Simulation summary

Rh (Fm-3m), free-standing 1.76 nm thick (111) film, 8 atomic layers, with 8 O atoms/nm² adsorbed in an ordered layer on the top face by RPBE on rescaled r²SCAN geometries (remark: functionals differ widely on its moments) => largest local magnetic moment on any atom 0.00 μ_B